Calculated properties

compound & symmetry & system & theory & remark & result \\
\hline
4H-silicon carbide & P63mc, hexagonal & complex of a missing C atom and substitutional F on the C site, 4H polytype, charge +2, spin 1/2, on the quasi-cubic site of C and the quasi-cubic site of C, about C1 symmetry, nucleus: Si with 3 C at 1.87 to 1.90 Å and 1 Si at 2.65 Å, with the most spin & PBEsol on HSE06 geometries & the isotropic part lacks core polarization & A_iso(²⁹Si) -215 MHz; axial spin-dipolar term b of the ²⁹Si A-tensor (A∥ = a_iso + 2b) -29.2 MHz \\
atomic H coadsorbed with a pre-existing Ru adlayer (22.3 atoms nm⁻²) on Al-terminated RuAl(100) & - & in-plane cell area 1.07 nm² & r2SCAN+rVV10//rev-vdW-DF2 & the same calculation in rev-vdW-DF2 missed its lab check on clean surfaces; the surface itself rearranges; may include the slab's own magnetism; the layer rearranges into a lower form than its reference; the layer is metastable & reaction energy of formation from gaseous H2 -0.89 eV; change in E_ads with respect to the pristine surface (positive = less strongly bound) -0.79 eV \\
hydroxylated m-HfO2(-111) (2.3 terminal OH and 2.3 μ-OH per nm²) & - & gain peak (mostly the symmetric C-H stretch of CH2 bonded to C and Zn) in the infrared difference spectrum (after less before, reacting groups only, field normal to the surface, 20 cm-1 line width) of the step O-H* + ZnEt2 → O-ZnEt* + C2H6, in-plane cell area of 1.3 nm² & r2SCAN+rVV10 & not checked against measurements; the product may have lower forms & IR intensity gain per cell, expressed as a single line of equal peak height 11 km/mol \\
monoclinic zirconium dioxide & P21/c, monoclinic & substitutional Rh on the Zr site, total magnetic moment 1 μB for q = -4 and 0 μB for q = -5, metastable configuration at q = -5 & HISS & one charge is never the lowest (negative U); it has rearranged away from the named sites; a lower electronic state was found; one vibration describes it poorly; such barriers missed their lab check, and real ones can be far lower & classical barrier to electron trapping by the defect in charge state -4, from configuration-coordinate curves 0.45 eV; ΔE_b for e⁻ capture (Marcus), initial charge state -4 0.33 eV \\